Relaxed structures from a DFT study of Cu on Ge's site at the perfect screw dislocation in Ge (Fd-3m)

They can include metastable forms and reference structures, such as a clean host or a free molecule. Learned potentials proposed many of the starting structures, and made any amorphous part.

The defect in the dipole's cell (CuGe575, charge -1), relaxed in r2SCAN:
576
Lattice="21.2816 -19.7002 2.0054 20.7081 19.7002 -2.014 0 0 16.0607" pbc="T T T"
Ge 30.165 10.254 -0.998
Ge 27.832 9.483 -0.772
Ge 13.865 6.9 -0.66
Ge 13.877 9.359 -0.725
Ge 25.52 6.195 -0.563
Ge 16.193 10.204 -0.584
Ge 23.175 10.287 -0.568
Ge 16.19 12.666 -0.551
Ge 25.488 13.594 -0.609
Ge 18.553 6.136 -0.49
Ge 20.867 6.982 -0.479
Ge 20.857 9.443 -0.525
Ge 23.168 12.751 -0.517
Ge 18.504 13.508 -0.475
Ge 18.586 3.676 -0.343
Ge 18.479 15.968 -0.338
Ge 20.784 16.825 -0.317
Ge 20.717 19.281 -0.058
Ge 16.449 0.374 -0.032
Ge 40.812 0.41 0
Ge 14.19 -0.478 0.051
Ge 5.834 0.48 0.082
Ge 30.067 0.55 0.287
Ge 25.751 -3.668 0.413
Ge 14.12 -2.943 0.379
Ge 5.707 2.93 0.374
Ge 36.073 3.627 0.4
Ge 33.758 2.759 0.523
Ge 28.069 -2.82 0.557
Ge 8.043 3.677 0.628
Ge 11.838 -3.876 0.671
Ge 8.037 6.156 0.734
Ge 11.831 -6.297 0.753
Ge 30.463 -6.972 0.871
Ge 31.348 6.971 0.879
Ge 10.363 9.421 1.009
Ge 31.356 9.433 0.954
Ge 9.474 -6.985 1.086
Ge 10.355 6.954 1.091
Ge 32.777 -6.17 1.229
Ge 28.994 6.279 1.214
Ge 12.7 10.191 1.235
Ge 32.776 -3.69 1.333
Ge 28.985 3.858 1.294
Ge 26.674 10.292 1.288
Ge 26.676 12.762 1.346
Ge 7.066 -2.77 1.438
Ge 12.751 2.796 1.405
Ge 15.049 6.104 1.397
Ge 17.364 9.4 1.441
Ge 24.348 9.474 1.422
Ge 15.015 13.482 1.444
Ge 22.041 6.167 1.536
Ge 17.37 6.939 1.492
Ge 24.355 7.013 1.456
Ge 19.68 10.244 1.483
Ge 19.67 12.704 1.528
Ge 21.983 13.549 1.516
Ge 4.75 -3.636 1.56
Ge 35.108 -2.938 1.587
Ge 26.706 2.919 1.586
Ge 15.07 3.641 1.551
Ge 10.754 -0.567 1.677
Ge 19.76 2.853 1.701
Ge 22.066 3.706 1.677
Ge 21.951 16.009 1.661
Ge 34.985 -0.489 1.876
Ge 26.632 0.454 1.911
Ge 17.543 -0.46 2.038
Ge 24.376 -0.403 1.994
Ge 2.29 0.444 1.981
Ge 12.972 0.368 1.966
Ge 19.843 0.398 1.983
Ge 37.301 0.377 1.983
Ge 6.971 -0.334 2.112
Ge 20.039 -16.835 2.274
Ge 22.346 -15.98 2.29
Ge 22.237 -3.708 2.308
Ge 17.602 -2.919 2.288
Ge 22.317 -13.524 2.43
Ge 19.956 -7.009 2.45
Ge 15.294 -3.762 2.389
Ge 24.542 -2.85 2.351
Ge 37.257 2.826 2.356
Ge 4.534 3.756 2.387
Ge 17.66 -12.766 2.482
Ge 24.631 -12.679 2.511
Ge 17.651 -10.303 2.537
Ge 19.972 -9.469 2.48
Ge 15.313 -6.221 2.536
Ge 22.273 -6.167 2.46
Ge 15.338 -13.604 2.572
Ge 24.63 -10.217 2.554
Ge 26.954 -6.923 2.625
Ge 10.628 -2.892 2.618
Ge 12.985 -9.5 2.743
Ge 26.95 -9.382 2.688
Ge 12.995 -7.049 2.748
Ge 29.31 -3.656 2.695
Ge 32.544 3.64 2.66
Ge 29.293 -6.13 2.815
Ge 9.195 3.012 2.763
Ge 32.542 6.11 2.804
Ge 30.096 0.594 2.93
Ge 9.102 0.601 3.047
Ge 30.177 10.265 3.022
Ge 33.984 -7.055 3.234
Ge 8.302 -6.128 3.165
Ge 30.194 3.004 3.214
Ge 11.545 6.116 3.17
Ge 8.316 -3.652 3.283
Ge 11.55 3.644 3.314
Ge 27.844 7.02 3.287
Ge 13.865 9.398 3.298
Ge 27.845 9.482 3.273
Ge 31.62 -2.895 3.362
Ge 13.87 6.931 3.363
Ge 16.191 10.213 3.432
Ge 23.171 10.279 3.446
Ge 25.484 13.582 3.394
Ge 18.546 6.128 3.524
Ge 25.522 6.201 3.46
Ge 20.861 6.974 3.532
Ge 20.854 9.436 3.488
Ge 16.182 12.674 3.465
Ge 23.166 12.741 3.495
Ge 18.497 13.518 3.543
Ge 36.283 -3.759 3.59
Ge 3.545 -2.83 3.628
Ge 16.263 2.813 3.618
Ge 25.54 3.742 3.589
Ge 38.589 -2.912 3.692
Ge 23.236 2.89 3.706
Ge 18.575 3.666 3.669
Ge 18.471 15.98 3.683
Ge 20.776 16.832 3.704
Ge 38.534 -0.453 3.933
Ge 27.969 -0.346 3.862
Ge 3.377 -0.383 3.981
Ge 21.006 -0.429 4.022
Ge 16.312 0.365 3.992
Ge 23.288 0.434 3.991
Ge 33.964 0.369 4.012
Ge 40.833 0.406 3.984
Ge 20.692 19.289 3.986
Ge 13.992 -0.495 4.101
Ge 5.635 0.47 4.063
Ge 23.514 -16.802 4.276
Ge 18.86 -16.02 4.317
Ge 18.773 -3.754 4.312
Ge 21.074 -2.887 4.286
Ge 31.749 -0.57 4.302
Ge 21.16 -12.712 4.448
Ge 25.744 -3.648 4.426
Ge 14.119 -2.945 4.394
Ge 5.702 2.934 4.39
Ge 36.061 3.644 4.428
Ge 18.839 -13.558 4.473
Ge 25.786 -13.486 4.536
Ge 21.12 -10.247 4.495
Ge 16.494 -7.044 4.531
Ge 23.451 -6.966 4.497
Ge 18.817 -6.22 4.473
Ge 28.058 -2.78 4.542
Ge 14.162 -12.789 4.628
Ge 16.49 -9.505 4.57
Ge 23.455 -9.433 4.554
Ge 25.77 -6.116 4.588
Ge 11.784 -3.691 4.647
Ge 33.746 2.798 4.57
Ge 28.116 -12.68 4.698
Ge 14.169 -10.334 4.699
Ge 28.132 -10.223 4.712
Ge 7.984 3.867 4.684
Ge 11.789 -6.171 4.756
Ge 7.991 6.288 4.766
Ge 30.469 -6.987 4.893
Ge 31.357 6.951 4.884
Ge 30.462 -9.447 4.964
Ge 10.364 9.431 5.028
Ge 31.362 9.418 4.965
Ge 9.471 -6.967 5.112
Ge 10.35 6.97 5.1
Ge 32.823 -6.3 5.228
Ge 29.042 6.151 5.243
Ge 32.83 -3.881 5.307
Ge 29.043 3.671 5.349
Ge 12.694 10.21 5.283
Ge 26.659 10.316 5.3
Ge 7.075 -2.811 5.419
Ge 15.048 6.089 5.41
Ge 24.344 9.473 5.438
Ge 26.659 12.774 5.365
Ge 12.761 2.758 5.452
Ge 22.033 6.17 5.55
Ge 17.368 6.934 5.507
Ge 24.347 7.011 5.473
Ge 17.363 9.399 5.454
Ge 19.681 10.242 5.496
Ge 19.674 12.705 5.538
Ge 15.016 13.484 5.47
Ge 21.99 13.553 5.527
Ge 4.756 -3.656 5.561
Ge 35.108 -2.945 5.599
Ge 26.71 2.92 5.602
Ge 15.079 3.62 5.57
Ge 9.07 0.554 5.69
Ge 19.753 2.853 5.712
Ge 22.058 3.709 5.688
Ge 21.961 16.017 5.671
Ge 35.181 -0.483 5.924
Ge 26.832 0.472 5.89
Ge 17.54 -0.47 6.003
Ge 6.853 -0.382 5.976
Ge 24.514 -0.395 6.002
Ge 19.821 0.394 5.972
Ge 37.436 0.368 6.004
Ge 2.281 0.453 6.048
Ge 12.854 0.322 6.129
Ge 20.043 -16.84 6.286
Ge 22.341 -15.971 6.299
Ge 22.251 -3.707 6.326
Ge 17.598 -2.929 6.292
Ge 15.291 -3.774 6.406
Ge 24.561 -2.842 6.379
Ge 37.263 2.809 6.362
Ge 4.53 3.762 6.396
Ge 22.285 -13.505 6.486
Ge 17.649 -12.755 6.506
Ge 24.607 -12.656 6.532
Ge 17.709 -10.291 6.549
Ge 19.99 -7.089 6.482
Ge 15.318 -6.233 6.543
Ge 22.283 -6.172 6.494
Ge 15.337 -13.597 6.597
Ge 24.615 -10.192 6.611
Ge 20.075 -9.58 6.595
Ge 26.956 -6.951 6.635
Ge 9.196 2.88 6.629
Ge 12.989 -9.503 6.73
Ge 26.952 -9.417 6.69
Ge 12.99 -7.042 6.711
Ge 29.272 -3.661 6.681
Ge 32.509 3.641 6.709
Ge 29.276 -6.132 6.821
Ge 10.631 -3.022 6.78
Ge 32.527 6.115 6.831
Ge 31.719 -0.615 6.944
Ge 30.175 10.251 7.029
Ge 10.723 -0.611 7.062
Ge 8.282 -6.125 7.19
Ge 31.622 -3.025 7.228
Ge 11.525 6.11 7.177
Ge 33.977 -7.032 7.302
Ge 8.277 -3.655 7.33
Ge 11.509 3.636 7.296
Ge 27.834 7.029 7.251
Ge 13.872 9.362 7.306
Ge 27.839 9.481 7.256
Ge 30.201 2.88 7.378
Ge 13.865 6.902 7.371
Ge 16.189 10.205 7.447
Ge 25.488 13.596 7.42
Ge 18.553 6.136 7.54
Ge 25.522 6.194 7.467
Ge 20.857 9.443 7.505
Ge 23.175 10.287 7.461
Ge 16.189 12.668 7.48
Ge 23.167 12.752 7.513
Ge 36.28 -3.757 7.603
Ge 3.565 -2.831 7.631
Ge 16.281 2.819 7.642
Ge 25.535 3.735 7.608
Ge 20.867 6.981 7.551
Ge 18.503 13.51 7.556
Ge 38.583 -2.907 7.719
Ge 23.228 2.888 7.713
Ge 18.586 3.675 7.687
Ge 18.478 15.971 7.693
Ge 20.783 16.829 7.714
Ge 33.847 0.324 7.875
Ge 38.53 -0.451 8.002
Ge 3.515 -0.378 7.999
Ge 20.984 -0.434 8.01
Ge 27.858 -0.381 8.023
Ge 16.45 0.371 7.997
Ge 23.283 0.428 7.956
Ge 40.811 0.414 8.03
Ge 20.717 19.288 7.972
Ge 14.191 -0.482 8.08
Ge 5.835 0.483 8.11
Ge 23.503 -16.782 8.297
Ge 18.851 -16.034 8.324
Ge 18.77 -3.763 8.317
Ge 21.068 -2.892 8.294
Ge 30.071 0.557 8.317
Ge 21.065 -12.573 8.428
Ge 25.768 -3.654 8.444
Ge 14.122 -2.947 8.407
Ge 5.706 2.934 8.397
Ge 36.066 3.627 8.431
Ge 18.84 -13.581 8.479
Ge 25.786 -13.477 8.543
Cu 21.163 -10.25 8.53
Ge 16.491 -7.053 8.543
Ge 23.499 -6.985 8.504
Ge 18.817 -6.235 8.469
Ge 14.15 -12.776 8.648
Ge 16.513 -9.516 8.581
Ge 23.32 -9.433 8.555
Ge 25.788 -6.107 8.6
Ge 28.079 -2.804 8.592
Ge 33.756 2.757 8.556
Ge 14.173 -10.306 8.713
Ge 11.84 -3.879 8.7
Ge 8.041 3.68 8.657
Ge 28.107 -12.654 8.762
Ge 28.119 -10.199 8.758
Ge 11.834 -6.3 8.782
Ge 8.037 6.16 8.759
Ge 30.463 -6.97 8.902
Ge 31.351 6.97 8.91
Ge 30.459 -9.438 8.983
Ge 10.359 9.423 9.041
Ge 31.364 9.432 8.983
Ge 9.477 -6.987 9.115
Ge 10.354 6.955 9.12
Ge 28.997 6.279 9.246
Ge 32.777 -6.168 9.259
Ge 28.986 3.858 9.326
Ge 12.696 10.193 9.267
Ge 26.676 10.291 9.315
Ge 32.776 -3.688 9.364
Ge 12.751 2.796 9.433
Ge 15.05 6.104 9.427
Ge 26.676 12.762 9.375
Ge 7.066 -2.77 9.467
Ge 17.37 6.939 9.521
Ge 24.356 7.011 9.486
Ge 17.363 9.401 9.47
Ge 24.35 9.473 9.451
Ge 19.679 10.244 9.512
Ge 15.014 13.484 9.476
Ge 21.983 13.55 9.545
Ge 4.749 -3.633 9.588
Ge 35.108 -2.937 9.617
Ge 26.707 2.918 9.618
Ge 15.07 3.64 9.579
Ge 22.041 6.166 9.566
Ge 19.67 12.704 9.558
Ge 10.755 -0.568 9.705
Ge 19.761 2.851 9.73
Ge 22.066 3.703 9.707
Ge 21.95 16.01 9.691
Ge 34.985 -0.487 9.906
Ge 26.633 0.453 9.94
Ge 24.376 -0.405 10.025
Ge 12.973 0.367 9.994
Ge 19.844 0.393 10.012
Ge 37.302 0.38 10.014
Ge 2.284 0.461 10.003
Ge 17.545 -0.468 10.064
Ge 6.972 -0.333 10.139
Ge 20.036 -16.825 10.301
Ge 22.327 -15.934 10.306
Ge 22.239 -3.722 10.336
Ge 17.606 -2.931 10.308
Ge 22.276 -13.449 10.412
Ge 20.052 -9.571 10.434
Ge 15.295 -3.769 10.417
Ge 24.541 -2.853 10.378
Ge 37.258 2.829 10.385
Ge 4.535 3.762 10.407
Ge 17.647 -12.754 10.499
Ge 24.606 -12.64 10.528
Ge 24.623 -10.172 10.527
Ge 19.973 -7.086 10.482
Ge 22.271 -6.186 10.467
Ge 15.336 -13.605 10.606
Ge 17.698 -10.288 10.592
Ge 15.316 -6.228 10.556
Ge 10.629 -2.894 10.646
Ge 26.949 -9.374 10.727
Ge 26.967 -6.917 10.652
Ge 29.319 -3.651 10.725
Ge 32.543 3.641 10.692
Ge 12.994 -9.504 10.769
Ge 12.999 -7.053 10.776
Ge 29.3 -6.123 10.85
Ge 9.197 3.012 10.79
Ge 32.542 6.11 10.838
Ge 30.097 0.594 10.961
Ge 30.176 10.265 11.049
Ge 9.103 0.602 11.075
Ge 8.302 -6.129 11.193
Ge 30.194 3.003 11.248
Ge 11.546 6.115 11.198
Ge 33.982 -7.053 11.265
Ge 8.316 -3.653 11.312
Ge 11.55 3.643 11.344
Ge 27.843 7.02 11.317
Ge 13.865 9.397 11.327
Ge 27.844 9.482 11.302
Ge 31.625 -2.891 11.397
Ge 13.87 6.93 11.392
Ge 25.484 13.583 11.421
Ge 25.522 6.201 11.491
Ge 20.854 9.435 11.517
Ge 16.19 10.213 11.462
Ge 23.171 10.279 11.474
Ge 16.182 12.673 11.495
Ge 23.166 12.741 11.524
Ge 36.283 -3.756 11.621
Ge 16.263 2.811 11.645
Ge 25.539 3.741 11.62
Ge 18.546 6.127 11.553
Ge 20.862 6.974 11.562
Ge 18.496 13.517 11.573
Ge 38.589 -2.909 11.724
Ge 3.543 -2.825 11.653
Ge 23.235 2.89 11.738
Ge 18.575 3.664 11.698
Ge 18.471 15.978 11.713
Ge 20.776 16.831 11.735
Ge 27.969 -0.347 11.892
Ge 38.535 -0.45 11.965
Ge 3.376 -0.375 12.005
Ge 16.311 0.361 12.017
Ge 23.288 0.433 12.021
Ge 33.968 0.374 12.042
Ge 40.834 0.41 12.017
Ge 20.693 19.286 12.015
Ge 13.99 -0.496 12.129
Ge 21.007 -0.431 12.051
Ge 5.636 0.471 12.09
Ge 23.509 -16.775 12.29
Ge 18.86 -16.014 12.346
Ge 18.771 -3.749 12.335
Ge 21.074 -2.89 12.309
Ge 31.754 -0.567 12.334
Ge 14.117 -2.946 12.419
Ge 5.705 2.936 12.412
Ge 18.834 -13.551 12.485
Ge 25.79 -13.477 12.533
Ge 21.149 -12.692 12.474
Ge 21.112 -10.226 12.535
Ge 23.452 -6.966 12.509
Ge 18.807 -6.213 12.465
Ge 25.744 -3.648 12.453
Ge 36.068 3.65 12.458
Ge 16.471 -9.504 12.587
Ge 23.453 -9.432 12.553
Ge 16.487 -7.042 12.557
Ge 25.771 -6.115 12.61
Ge 28.059 -2.781 12.569
Ge 33.75 2.802 12.602
Ge 14.16 -12.787 12.659
Ge 28.118 -12.675 12.722
Ge 14.158 -10.331 12.74
Ge 28.139 -10.218 12.739
Ge 11.782 -3.692 12.677
Ge 7.987 3.867 12.711
Ge 11.787 -6.172 12.781
Ge 7.995 6.286 12.789
Ge 30.473 -6.986 12.924
Ge 31.353 6.952 12.915
Ge 30.466 -9.447 13.003
Ge 31.348 9.42 13
Ge 9.469 -6.968 13.141
Ge 10.353 6.968 13.129
Ge 10.372 9.429 13.059
Ge 32.825 -6.297 13.261
Ge 32.835 -3.877 13.34
Ge 29.039 6.151 13.275
Ge 12.699 10.209 13.315
Ge 26.657 10.317 13.329
Ge 7.075 -2.81 13.447
Ge 29.04 3.671 13.379
Ge 15.048 6.087 13.439
Ge 26.658 12.775 13.394
Ge 12.761 2.757 13.481
Ge 17.368 6.933 13.537
Ge 24.346 7.012 13.503
Ge 17.364 9.397 13.483
Ge 24.342 9.474 13.467
Ge 19.682 10.241 13.526
Ge 15.017 13.484 13.501
Ge 4.755 -3.653 13.587
Ge 35.112 -2.938 13.632
Ge 26.708 2.918 13.634
Ge 15.078 3.617 13.599
Ge 22.032 6.17 13.58
Ge 19.675 12.703 13.568
Ge 21.991 13.552 13.557
Ge 9.071 0.554 13.717
Ge 19.752 2.853 13.742
Ge 22.057 3.71 13.718
Ge 21.962 16.013 13.701
Ge 26.833 0.469 13.922
Ge 17.537 -0.464 14.031
Ge 35.187 -0.474 13.956
Ge 6.852 -0.38 14.005
Ge 24.514 -0.394 14.034
Ge 19.819 0.395 14
Ge 37.443 0.38 14.036
Ge 2.285 0.443 14.079
Ge 12.854 0.321 14.159
Ge 20.044 -16.835 14.311
Ge 22.348 -15.982 14.331
Ge 17.591 -2.921 14.316
Ge 15.285 -3.767 14.436
Ge 22.249 -3.698 14.355
Ge 24.561 -2.842 14.405
Ge 37.278 2.824 14.391
Ge 4.537 3.749 14.426
Ge 22.32 -13.523 14.466
Ge 17.661 -12.751 14.523
Ge 19.961 -6.999 14.498
Ge 22.281 -6.159 14.497
Ge 15.342 -13.59 14.628
Ge 24.637 -12.683 14.551
Ge 17.652 -10.289 14.583
Ge 24.629 -10.223 14.582
Ge 19.974 -9.457 14.553
Ge 15.307 -6.226 14.564
Ge 26.959 -9.418 14.723
Ge 12.982 -7.039 14.742
Ge 26.95 -6.952 14.658
Ge 29.271 -3.663 14.707
Ge 9.196 2.879 14.658
Ge 32.507 3.639 14.739
Ge 12.968 -9.5 14.759
Ge 10.629 -3.021 14.81
Ge 29.274 -6.135 14.852
Ge 32.524 6.115 14.861
Ge 31.721 -0.615 14.975
Ge 10.723 -0.611 15.093
Ge 8.28 -6.124 15.219
Ge 11.524 6.107 15.207
Ge 33.979 -7.033 15.333
Ge 31.622 -3.025 15.26
Ge 11.509 3.634 15.328
Ge 27.832 7.031 15.282
Ge 8.275 -3.654 15.36
Ge 30.197 2.876 15.408
Ge 36.281 -3.758 15.635
Ge 25.533 3.736 15.638
Ge 38.583 -2.908 15.749
Ge 3.567 -2.837 15.662
Ge 16.28 2.821 15.673
Ge 23.227 2.89 15.743
Ge 33.849 0.324 15.907
Ge 38.531 -0.454 16.033
Ge 3.517 -0.388 16.032
Ge 20.982 -0.428 16.04
Ge 23.282 0.431 15.986
Ge 27.852 -0.391 16.057
Ge 23.513 -16.8 16.326
Ge 21.066 -2.883 16.323
Ge 18.873 -16.015 16.358
Ge 18.758 -3.731 16.35
Ge 18.84 -13.557 16.505
Ge 21.156 -12.717 16.488
Ge 21.143 -10.259 16.545
Ge 23.45 -6.964 16.534
Ge 18.787 -6.189 16.494
Ge 25.803 -13.492 16.573
Ge 16.473 -9.497 16.607
Ge 23.463 -9.425 16.583
Ge 16.471 -7.035 16.573
Ge 25.772 -6.131 16.627
Ge 14.149 -12.775 16.677
Ge 14.144 -10.306 16.743
Ge 28.119 -12.661 16.79
Ge 28.126 -10.207 16.786
Ge 30.464 -9.44 17.012
